Computed values

With GGA-PBE, we obtain for a neutral vacancy on the phosphorus sublattice in B₆P (boron subphosphide) in R3̄m (supercell size: 28 atoms, chemical potential limit: P-rich) a formation energy of 6.34 eV.
With MS2, we obtain for a neutral vacancy on the tantalum sublattice in ScTaO₄ (scandium orthotantalate) in I4₁md (cell size N_atoms = 36) a net spin moment of the cell of 5 μB and a largest spin moment on one atom of 0.857 μB.
With PET-MAD-S 1.6 (machine-learned potential), we obtain for the η-AuSn₄(001) surface in Ccce (9.8 Å thick layer) a surface energy of 0.44 J/m2.
With r²SCAN, we obtain for tin incorporated on the germanium sublattice in ilmenite-type manganese metagermanate in R3̄ (1/8 substitution) a substitution energy of 0.40 eV.
Calculations on a sheet of Cr3AlO4Cl4 with DFT-LDA yield a largest spin moment on one atom of 2.791 μB.
With GGA-PBE, we obtain for the rock-salt indium mononitride(001) surface in Fm3̄m (9.3 Å thick layer) a work function of 4.24 eV.
As measured, the (001) surface of Mo (Im-3m) has a work function of 4.5 eV (single crystal, (001) face, thermionic emission). Calculations on the (001) surface of Mo (molybdenum) in Im3̄m (4.7 Å thick layer) with GGA-PBE yield a work function of 3.99 eV.
Calculations on the Ta₂MoCN₂(010) surface in Amm2 (9.1 Å thick layer) with r²SCAN yield a work function of 4.50 eV.
Calculations on W substituting for Nb (3-fold site) in Nb3C2I in P-3m1 (16.7% W) with GGA-PBEsol yield a density of states within about 0.4 eV of the Fermi level of 0.502 states/eV per atom.
Calculations on bromine incorporated on the sulfur sublattice in hexagonal zinc(II) sulfide (25% Br doping, -0.5% biaxial strain in the (0001) plane) with DFT-LDA (remark: doubtful) yield a net spin moment of the cell of 0.002 μB and a largest spin moment on one atom of 0.000 μB.
Calculations on V₆HgGe in Pm3̄ with GGA-PBE yield a volume of 14.4 Å³/atom.
Calculations on the orthorhombic perovskite strontium zirconium oxide(001) surface in Pnma (5.8 Å thick layer) with MACE-MPA-0 (machine-learned potential) yield a surface energy of 0.95 J/m2.